DFT results

compound	space group	case	functional	DOS near E_F (about ±0.4 eV) [states/eV per atom]
Rh2Cd5	Pbam, No. 55	neutral interstitial Ar, 28 atoms/cell	r2SCAN+SOC	0.348